Computed values

## a free-standing (110) film of 4 cation layers cut from rutile (P42/mnm) GeO2, 2×1 cell, with 2 NH3 taken up on each face per 36 Å² cell
r2SCAN+rVV10 results
remark: not checked against measurements
surface stress along the 5.75 Å cell edge (tensile positive): -2.51 N/m
surface stress component perpendicular to the 5.75 Å axis (positive in tension): -0.37 N/m
absolute in-plane shear surface stress parallel to the 5.75 Å cell edge: 0.00 N/m